{"compound": "palladium monosilicide", "space_group": "Pnma, #62", "method": "PBEsol + defect scattering theory", "remark": "not checked against measurements; this defect holds the excess only below a site fraction of about 6e-03 at 400 °C", "off-stoichiometry residual resistivity coefficient per at.% Pd excess, for Pd-rich material with V_Si vacancies at low defect concentration [μΩ·cm]": 30.8, "off-stoichiometry residual resistivity coefficient per at.% Si excess, for Si-rich material with V_Pd vacancies at low defect concentration [μΩ·cm]": 35.8}